Task: estimate the DFT-HSE06 result for a (110)-oriented surface of orthorhombic Sr6Pt(CN2)2N3 [P21212, #18] (outermost layer 2 Sr, subsurface N, C, Sr, N, 2 N, N, Sr, C, N, 2 Sr, Sr, N, Sr, N and N, from the bulk band edges).
Answer: CBM depth below vacuum 2.13 eV

Task: estimate the r2SCAN with HSE06 band edges result for Ca-site Y in monoclinic LaCOB (Ca4LaO(BO3)3) [Cm, #8] (site 4b at 0 0.11 0, in the growth that favours it most).
Answer: midgap formation energy -0.62 eV

Q: What does r2SCAN+rVV10 give for a self-trapped hole in AgMg2InSe4 [Cm] (remark: no self-trapped carrier was found)?
A: The polaron binding energy is 0.00 eV.

Task: estimate the DFT-r2SCAN result for the interchange of one Hf atom and one Zr atom in tetragonal ordered Hf0.5Zr0.5O2 [P-4m2, #115] (charge: 0).
Answer: energy cost of swapping two nearby atoms -0.01 eV

Task: estimate the DFT-HSE06 result for a (010)-oriented surface of monoclinic CaBiO3 [P21/c, #14] (outermost layer O, subsurface O and CaO, from the bulk band edges).
Answer: CBM depth below vacuum 3.67 eV

Task: estimate the DFT-HSE06 result for a (10-10)-oriented surface of hexagonal Y2AgCuO4 [P-6m2, #187] (outermost layer CuO2, subsurface 2 Y, from the bulk band edges).
Answer: CBM depth below vacuum 2.25 eV

Task: estimate the DFT-r2SCAN result for a (10-10)-oriented surface of hexagonal La5Ge3 [P63/mcm, #193] (outermost layer Ge, subsurface La).
Answer: WF 3.61 eV

Task: estimate the DFT-r2SCAN result for the (001) surface of Y2Ru2In [Immm] (ending in Y over Ru2In).
Answer: WF 2.49 eV

Q: What does DFT-r2SCAN give for W migration by the interstitial mechanism in GaN (wurtzite, charge +2, unpaired electrons: 2) (remark: this method missed its lab check)?
A: The migration barrier in the (0 0 1) plane is 1.07 eV.

Q: What does r2SCAN with HSE06 band edges give for N on B's site in La3BO3N2 [Pnma] (in the growth that favours it most) (remark: further charges may be stable)?
A: The E_f(q = +2, EF = E_VBM) is 1.97 eV, the E_f(q = +1, EF = E_VBM) is 3.27 eV and the E_f(q = 0, EF = E_VBM) is 4.12 eV.

Q: What does r2SCAN+rVV10 give for the (100) surface of PdSiS3 [C2/m] (ending in S over S and Pd)?
A: The outward relaxation of surface S atoms relative to the slab center is 0.01 Å.

Q: What does r2SCAN+rVV10 give for a (110)-oriented surface of triclinic FeC6H2O4N2·2H2O [P-1, #2] (outermost layer O, subsurface 2 H)?
A: The on-site magnetic moment μ of the outermost Fe atoms is 3.46 μB.